formula, symmetry, case, experiment, theory, remark, result
Y2ZnAl, Fm-3m, "neutral Y-site vacancy, 32-atom host supercell, chemical potentials taken from the elemental phases", -, PET-OMAD-S (machine-learned potential), -, defect formation energy 2.38 eV
Sr2ZnGa3Al4, P-4m2, "neutral Ga-on-Al antisite (site 1 of 3), 40-atom cell", -, r²SCAN, -, mean outward shift of the defect site's first shell of neighbours 0.003 Å; largest shift of a host atom 0.019 Å
Ti4CoBi2, I4/mcm, "(101) surface plane, thickness t = 4.4 Å", -, r²SCAN, -, work function 4.16 eV
Sr4HfO6, R-3c, "neutral Sr-site vacancy (6-fold site), 44 atoms per supercell", -, r²SCAN, -, theoretical widest gap near the Fermi level 4.343 eV; theoretical gap between filled and empty levels 0.000 eV
Ga6P5As, P-4m2, "S incorporated on the P sublattice (site 3 of 3), 1 of 20 replaced", -, HSE, -, theoretical widest gap near the Fermi level 1.759 eV; theoretical gap between filled and empty levels 0.000 eV
SrYAgSe3, C2/m, "neutral Ar interstitial, 36-atom host supercell, chemical potentials taken from the elemental phases", -, GGA-PBEsol, -, defect formation energy 1.98 eV
Pt5Al, C2/m, -, -, GGA-PBEsol, -, theoretical band gap 0.00 eV
Cs2SnBr4I2, I4/mmm, "(100) surface plane, thickness t = 7.9 Å", -, HSE, -, surface energy 0.06 J/m2
Sr2BiF2, I4/mmm, "(101) surface plane, thickness t = 11.6 Å", -, SOGGA, doubtful, work function 1.93 eV
Pt2Al3, P-3m1, "Mg incorporated on the Pt sublattice, 1 of 18 replaced", -, r2SCAN-L, doubtful: it includes the strain energy of another functional's geometry, substitution energy 2.96 eV
CoRhNi4Al8, P2/m, -, -, PET-OMat-S (machine-learned potential), -, transverse speed of sound in a polycrystal 4.024 km/s; elastic Debye temperature 558.3 K
AgAlTe2, I-42d, "Zr substituting for Al, 1 in 10", "undoped AgAlTe2 (chalcopyrite, I-42d): band gap 2.27 eV (direct)", r²SCAN, doubtful, theoretical widest gap near the Fermi level 0.903 eV
MgLa2, Cmcm, "(100) surface plane, thickness t = 5.7 Å", -, r2SCAN+D4, -, surface energy 0.87 J/m2
V6IrGa, Pm-3, "Li incorporated on the Ga sublattice, 1 of 4 replaced", -, HSE, -, density of states within about 0.4 eV of the Fermi level 0.626 states/eV per atom
Ca4Ag2ZnGa, R-3m, -, -, r2SCAN+D3(BJ)+SOC, -, density of states within about 0.2 eV of the Fermi level 0.515 states/eV per atom
La3PtSi3, P-1, "neutral Si-site vacancy (next to 2 Si), 28 atoms per supercell", -, HSE, -, density of states within about 0.4 eV of the Fermi level 0.583 states/eV per atom
BaCrO4, Pnma, "W incorporated on the Cr sublattice, 1 of 8 replaced", -, r2SCAN+rVV10, doubtful: it includes the strain energy of another functional's geometry, substitution energy -1.22 eV
CrAu12In3, P4/mmm, -, -, r2SCAN+rVV10, -, density of states within about 0.4 eV of the Fermi level 0.343 states/eV per atom; spin polarisation near the Fermi level -1.13 %; largest spin moment on one atom 4.018 μB
Nb3Te4, P63/m, "Sn incorporated on the Nb sublattice, 1 of 12 replaced", -, r²SCAN, -, lattice constant c 3.774 Å; mean distance from the doped site to its 8 nearest neighbours 3.132 Å; change in volume per atom 4.683 %
FeCo3Pt, P21/m, -, -, EAM (force field), -, shear modulus (Hill average) 47.54 GPa; Young's modulus (Hill average) 130.9 GPa; Poisson's ratio (Hill average) 0.377; longitudinal speed of sound in a polycrystal 4.458 km/s; transverse speed of sound in a polycrystal 1.981 km/s; elastic Debye temperature 292.9 K
TiV2, P63/mmc, "(10-10) surface plane, thickness t = 8.7 Å", -, r2SCAN+D3(BJ), -, work function 4.00 eV
ScZrS, P4/nmm, "(100) surface plane, thickness t = 9.0 Å", -, SG4, -, density of states within about 0.2 eV of the Fermi level 0.929 states/eV per atom
Pt2NiCu5, Pbam, "neutral Ni antisite on the Cu site (site 3 of 3), 32-atom host supercell, chemical potentials taken from the elemental phases", -, r2SCAN+rVV10, -, defect formation energy 0.27 eV
La2CuAuIn6, Amm2, -, -, GGA-PBEsol, -, bulk modulus 73 GPa